DFT results

Crystal, Space group, Case, Theory, Magnetization M [μB/atom]
PrAlGe, I41md, "(110) surface, 4.4 Å film", PBEsol, 0.75
Ni4Pt3CoFe, "Cm, No. 8", -, PBEsol, 0.93
(10-10)-oriented VMgN2 surface, "R-3m, No. 166", 6.7 Å slab, mBEEF, 0.25
(001)-oriented Pd5Fe2 surface, "C2/c, No. 15", 3.5 Å slab, PBEsol, 1.18